Calculated properties

## LaCoRhSi2 (space group I-4m2)
DFT (r2SCAN) results
Rh 4d orbital occupancy per atom: 8.4
DOS-weighted average of E − EF over occupied Rh 4d states: -3.32 eV
Si 3p orbital occupancy per atom: 2.9
DOS-weighted average of E − EF over occupied Si 3p states: -3.41 eV

## C13H20ClN3O2 (space group P-1)
r²SCAN+rVV10 results
C 2p orbital occupancy per atom: 2.8
C 2p-band center vs. VBM (occupied states): -4.87 eV
H 1s orbital occupancy per atom: 0.7
H 1s-band center vs. VBM (occupied states): -5.52 eV
O 2p orbital occupancy per atom: 4.4
O 2p-band center vs. VBM (occupied states): -3.74 eV

## La3Pd20Ge6 (space group Fm-3m, No. 225)
DFT (r2SCAN) results
La 5d orbital occupancy per atom: 1.9
DOS-weighted average of E − EF over occupied La 5d states: -3.03 eV
La 4f orbital occupancy per atom: 0.2
DOS-weighted average of E − EF over occupied La 4f states: -2.64 eV
Pd 4d orbital occupancy per atom: 9.3
DOS-weighted average of E − EF over occupied Pd 4d states: -3.08 eV

## Rh6In5Al (space group Cmmm)
DFT (r2SCAN) results
Al 3p orbital occupancy per atom: 2.0
DOS-weighted average of E − EF over occupied Al 3p states: -4.30 eV

## Sr3BiRhO6 (space group R-3c, No. 167)
DFT (r2SCAN) results
O 2p orbital occupancy per atom: 5.1
O 2p-band center vs. VBM (occupied states): -3.33 eV

## Na3CeSn2Se6 (space group C2/m)
r²SCAN+rVV10 results
Ce 5d orbital occupancy per atom: 2.1
Ce 4f orbital occupancy per atom: 1.0
DOS-weighted average of E − EF over occupied Ce 4f states: -1.01 eV
Sn 5s orbital occupancy per atom: 1.7
DOS-weighted average of E − EF over occupied Sn 5s states: -5.83 eV
Sn 5p orbital occupancy per atom: 1.8

## Y2CuSe (space group Cmcm)
DFT (r2SCAN) results
Y 4d orbital occupancy per atom: 2.1
DOS-weighted average of E − EF over occupied Y 4d states: -2.45 eV
Cu 3d orbital occupancy per atom: 9.7
DOS-weighted average of E − EF over occupied Cu 3d states: -3.16 eV
Se 4p orbital occupancy per atom: 4.6
DOS-weighted average of E − EF over occupied Se 4p states: -4.87 eV

## Nb2Pd9Zn (space group P4/mmm)
DFT (r2SCAN) results
Nb 4d orbital occupancy per atom: 4.0
DOS-weighted average of E − EF over occupied Nb 4d states: -3.72 eV
Pd 4d orbital occupancy per atom: 9.3
DOS-weighted average of E − EF over occupied Pd 4d states: -3.68 eV
Zn 3d orbital occupancy per atom: 10
DOS-weighted average of E − EF over occupied Zn 3d states: -7.41 eV

## VPt9Ga2 (space group P4/mmm, No. 123)
DFT (r2SCAN) results
V 3d orbital occupancy per atom: 3.7
DOS-weighted average of E − EF over occupied V 3d states: -2.42 eV
Pt 5d orbital occupancy per atom: 8.9
DOS-weighted average of E − EF over occupied Pt 5d states: -3.65 eV
Ga 4s orbital occupancy per atom: 1.3
DOS-weighted average of E − EF over occupied Ga 4s states: -6.99 eV

## RbKNa2Li12Si4O16 (space group I4/m, No. 87)
DFT (r2SCAN) results
Rb 4p orbital occupancy per atom: 5.9
Rb 4p-band center vs. VBM (occupied states): -9.56 eV
K 3p orbital occupancy per atom: 5.9
K 3p-band center vs. VBM (occupied states): -11.64 eV
Si 3p orbital occupancy per atom: 0.9
Si 3p-band center vs. VBM (occupied states): -3.45 eV

## Ta2RuPt (space group I4/mmm)
DFT (r2SCAN) results
Ta 5d orbital occupancy per atom: 3.9
DOS-weighted average of E − EF over occupied Ta 5d states: -2.70 eV
Ru 4d orbital occupancy per atom: 7.3
DOS-weighted average of E − EF over occupied Ru 4d states: -2.61 eV
Pt 5d orbital occupancy per atom: 8.8
DOS-weighted average of E − EF over occupied Pt 5d states: -4.31 eV

## HfNbGa2 (space group Amm2, No. 38)
DFT (r2SCAN) results
Hf 5d orbital occupancy per atom: 3.0
DOS-weighted average of E − EF over occupied Hf 5d states: -1.99 eV
Nb 4d orbital occupancy per atom: 4.3
DOS-weighted average of E − EF over occupied Nb 4d states: -1.73 eV
Ga 4s orbital occupancy per atom: 1.0
DOS-weighted average of E − EF over occupied Ga 4s states: -7.10 eV

## Pr2Ni2In (space group P4/mbm, No. 127)
DFT (r2SCAN) results
In 5p orbital occupancy per atom: 2.2
DOS-weighted average of E − EF over occupied In 5p states: -1.98 eV

## C6H13N3O9S2 (space group P-1, No. 2)
r²SCAN+rVV10 results
N 2p orbital occupancy per atom: 4.0
N 2p-band center vs. VBM (occupied states): -6.55 eV
S 3p orbital occupancy per atom: 1.3
S 3p-band center vs. VBM (occupied states): -5.93 eV

## Pd6Cu5Sn (space group Cmmm, No. 65)
DFT (r2SCAN) results
Pd 4d orbital occupancy per atom: 9.5
DOS-weighted average of E − EF over occupied Pd 4d states: -3.09 eV
Cu 3d orbital occupancy per atom: 9.8
DOS-weighted average of E − EF over occupied Cu 3d states: -2.26 eV
Sn 5s orbital occupancy per atom: 1.3
DOS-weighted average of E − EF over occupied Sn 5s states: -8.52 eV

## Ba3Pd2In3 (space group Cmcm, No. 63)
DFT (r2SCAN) results
In 5p orbital occupancy per atom: 2.5
DOS-weighted average of E − EF over occupied In 5p states: -1.70 eV

## YTi2Pt2 (space group I4/mmm, No. 139)
DFT (r2SCAN) results
Y 4d orbital occupancy per atom: 2.0
DOS-weighted average of E − EF over occupied Y 4d states: -2.14 eV
Ti 3d orbital occupancy per atom: 2.9
DOS-weighted average of E − EF over occupied Ti 3d states: -2.29 eV
Pt 5d orbital occupancy per atom: 8.8
DOS-weighted average of E − EF over occupied Pt 5d states: -4.45 eV

## Mo4Al3 (space group I4/mmm, No. 139)
DFT (r2SCAN) results
Mo 4d orbital occupancy per atom: 5.3
DOS-weighted average of E − EF over occupied Mo 4d states: -2.44 eV
Al 3p orbital occupancy per atom: 2.1
DOS-weighted average of E − EF over occupied Al 3p states: -3.43 eV

## Zn3Sb2(NH3)12S8·2NH3 (space group P-1)
r²SCAN+rVV10 results
N 2p orbital occupancy per atom: 4.4
N 2p-band center vs. VBM (occupied states): -5.49 eV
H 1s orbital occupancy per atom: 0.5
H 1s-band center vs. VBM (occupied states): -6.85 eV
S 3p orbital occupancy per atom: 4.8
S 3p-band center vs. VBM (occupied states): -1.16 eV

## CrTi(PO4)2 (space group P1, No. 1)
r²SCAN+U results
Cr 3d orbital occupancy per atom: 4.2
Cr 3d-band center vs. VBM (occupied states): -2.67 eV
Ti 3d orbital occupancy per atom: 2.0
Ti 3d-band center vs. VBM (occupied states): -5.64 eV
P 3p orbital occupancy per atom: 1.0
P 3p-band center vs. VBM (occupied states): -7.73 eV

## Na2HgPb (space group F-43m, No. 216)
DFT (r2SCAN) results
Hg 5d orbital occupancy per atom: 9.9
DOS-weighted average of E − EF over occupied Hg 5d states: -7.67 eV
Pb 6s orbital occupancy per atom: 1.8
DOS-weighted average of E − EF over occupied Pb 6s states: -8.87 eV
Pb 6p orbital occupancy per atom: 3.7
DOS-weighted average of E − EF over occupied Pb 6p states: -2.14 eV

## MgIn2Po4 (space group I-42m, No. 121)
r²SCAN+rVV10 results
In 5s orbital occupancy per atom: 1.2
In 5s-band center vs. VBM (occupied states): -5.40 eV
In 5p orbital occupancy per atom: 1.7
In 5p-band center vs. VBM (occupied states): -3.81 eV
Po 6p orbital occupancy per atom: 4.5
Po 6p-band center vs. VBM (occupied states): -2.02 eV

## Mg5Ag4Ga (space group P4/mmm, No. 123)
DFT (r2SCAN) results
Ag 4d orbital occupancy per atom: 9.9
DOS-weighted average of E − EF over occupied Ag 4d states: -5.39 eV
Ga 4s orbital occupancy per atom: 1.6
DOS-weighted average of E − EF over occupied Ga 4s states: -6.15 eV
Ga 4p orbital occupancy per atom: 3.1
DOS-weighted average of E − EF over occupied Ga 4p states: -2.98 eV

## In3Ga2Sn4 (space group C2/c, No. 15)
DFT (r2SCAN) results
In 5s orbital occupancy per atom: 1.3
DOS-weighted average of E − EF over occupied In 5s states: -4.88 eV
In 5p orbital occupancy per atom: 1.7
DOS-weighted average of E − EF over occupied In 5p states: -3.40 eV
Ga 4s orbital occupancy per atom: 1.2
DOS-weighted average of E − EF over occupied Ga 4s states: -5.90 eV